{"formula": "trigonal Ta5VC4", "sg": "P-3m1, No. 164", "xc": "LAK", "electronic DOS in a window of about ±0.2 eV centered on the Fermi energy [states/eV per atom]": 0.577}
{"formula": "tetragonal TiMoRu3Co3", "sg": "P4mm, No. 99", "case": "external pressure of 2 GPa", "xc": "DFT-PBEsol", "cell volume per atom [Å³ per atom]": 12.4}
{"formula": "TaTiRu2", "sg": "P4/mmm", "xc": "DFT-PBE", "calculated bandgap energy [eV]": 0.00}
{"formula": "monoclinic LiSbS2", "sg": "C2/c, No. 15", "xc": "DFT (LDA)", "remark": "doubtful", "calculated bandgap energy [eV]": 0.00}
{"formula": "γ-CuTi-type TiAg", "case": "ε_[100] = +1.5%, uniaxial", "xc": "DFT-PBEsol", "electronic DOS in a window of about ±0.2 eV centered on the Fermi energy [states/eV per atom]": 0.432, "Fermi-surface average of vF [10⁵ m/s]": 4.256, "ΔE vs. the undeformed cell [meV atom⁻¹]": 1.542, "σ (uniaxial, tension positive) [GPa]": 2.215}
{"formula": "rhombohedral BaAl2SnO6", "sg": "R32, No. 155", "case": "external pressure of 6 GPa", "xc": "DFT-PBE", "conduction-band effective mass [m₀]": 0.19}
{"formula": "tetragonal Fe6Co6PtNi", "sg": "P4mm, No. 99", "case": "ε_[100] = -1.5%, uniaxial", "xc": "DFT-PBE", "electronic DOS in a window of about ±0.4 eV centered on the Fermi energy [states/eV per atom]": 0.857, "spin polarization around the Fermi energy [%]": -59.66, "largest local spin magnetic moment μ_spin [μB]": 2.795, "ΔE vs. the undeformed cell [meV atom⁻¹]": 0.967, "σ (uniaxial, tension positive) [GPa]": -1.819}
{"formula": "BaZrO3", "sg": "I4/mcm", "xc": "DFT-PBE", "conduction-band effective mass [m₀]": 0.50}